Simulation summary

| Compound | Symmetry | Theory | Calculated band gap [eV] | experiment |
|---|---|---|---|---|
| RbIF2 | No. 205 | hybrid DFT (HSE06) | 4.73 | - |
| SrTiGeO5 | No. 14 | hybrid DFT (HSE06) | 4.59 | - |
| CaGa2S4 | Fddd | hybrid DFT (HSE06) | 3.95 | band gap = 4.2 eV (orthorhombic) |
| Ge2SiC3 | No. 36 | an optimally tuned hybrid with spin-orbit coupling | 3.51 | - |
| TlICl | No. 129 | hybrid DFT (HSE06) | 1.92 | - |
| La3Sb2Te | No. 71 | r²SCAN+rVV10 | 0.00 | - |
| Rb2Bi2Cl5F3 | No. 38 | r²SCAN+rVV10 | 4.11 | - |
| LaAlSiH | No. 156 | DFT (r2SCAN) | 0.00 | - |
| PdAu2Hg | No. 123 | DFT (r2SCAN) | 0.00 | - |
| Th2O2SeS | No. 99 | hybrid DFT (HSE06) | 1.82 | - |
| chalcopyrite magnesium germanium arsenide | - | DFT (r2SCAN) | 1.18 | - |
| K2RhCl5·H2O | No. 62 | r²SCAN+rVV10 | 1.70 | - |
| Na5Bi2H | No. 8 | DFT (r2SCAN) | 0.45 | - |
| RbBrF4 | I4/mcm | G0W0 with spin-orbit coupling | 7.66 | - |
| KBaSb | No. 194 | G0W0 with spin-orbit coupling | 1.08 | - |
| PbNbNBr4 | No. 5 | hybrid DFT (HSE06) | 1.77 | - |
| TlAsO3 | R-3 | DD-RSH-CAM with spin-orbit coupling | 5.40 | - |
| LiBeP | No. 216 | hybrid DFT (HSE06) | 1.76 | - |
| RbB2F7 | No. 5 | hybrid DFT (HSE06) | 10.34 | - |
| lithium orthoniobate (Li3NbO4) | No. 31 | PBE0 | 7.89 | - |
| Bi3IBr | No. 12 | hybrid DFT (HSE06) | 0.92 | - |
| Li2HgCl4 | I-42m | r²SCAN+rVV10 | 3.31 | - |
| LiScCoSn | No. 216 | DFT (r2SCAN) | 0.00 | - |
| Cs2CdH4 | I-4m2 | r²SCAN+rVV10 | 2.43 | - |
| Pb3I2Cl4 | No. 166 | r²SCAN+rVV10 | 2.82 | - |
| LaZnSbO | No. 129 | hybrid DFT (HSE06) | 0.58 | - |
| SrPt2Cd2 | I4/mmm | DFT (r2SCAN) | 0.00 | - |
| Lu2Cr2C3 | No. 12 | DFT (r2SCAN) | 0.00 | - |
| Cu2Hg2AsI3 | No. 115 | hybrid DFT (HSE06) | 0.91 | - |
| AlWO4 | C2/m | hybrid DFT (HSE06) | 2.35 | - |
| ZrNiPd2 | No. 123 | DFT-PBEsol | 0.00 | - |
| Al(N3)Cl2 | C2/m | r²SCAN+rVV10 | 4.46 | - |